H2YGaO4 [Pm] | rSCAN (remark: doubtful: it includes the strain energy of another functional's geometry) | enthalpy of mixing ΔH_mix from the Pmn21 end members HYO2 and HGaO2: 74.92 meV/atom